| formula | space group | system | method | remark | in-plane migration barrier, (001) plane [eV] | E_saddle,max (solute hops) − E_min (solute–vacancy pair) [eV] |
|---|---|---|---|---|---|---|
| V2AlC | P63/mmc | Sn migration by the vacancy mechanism, on Al's site, paired with a vacancy of Al | DFT (r2SCAN) | not checked against measurements; activation energies built on it missed their lab check | 0.85 | 0.63 |